Task: estimate the r²SCAN+rVV10 result for the band of the symmetric N-C stretch of CH3 bonded to N (2 modes per cell) at the reacting site before the step N-Hf(NH2)(NMe2)2* + NH3 → N-Hf(NH2)2(NMe2)* + HNMe2 (earlier: Hf(NMe2)4 binds at N-H and loses NMe2 as HNMe2, then NH3 replaces the grafted group's NMe2 with NH2, releasing HNMe2) on β-Si$_3$N$_4$(0001) surface terminated with 6.0 NH$_2$ and 6.0 NH per nm² (supercell cross-section 1.5 nm²) (remark: not checked against measurements).
Answer: infrared intensity (per cell, field normal to the surface) 6.0 km/mol

Q: What does GGA-PBEsol give for the band of the Si-O stretch of OH bonded to Si (mixed with the motion of the slab's own bonds; 5 modes per cell) at the reacting site after the step O-HfCl3* + Me2NNH2 → O-HfCl2(NHNMe2)* + HCl (earlier: HfCl4 binds at O-H and loses Cl as HCl) on hydroxylated α-cristobalite SiO$_2$(101) (single silanols, 4.9 OH/nm²) (supercell cross-section 1.6 nm²) (remark: not checked against measurements; the product may have lower forms)?
A: The infrared intensity (per cell, field normal to the surface) is 180 km/mol.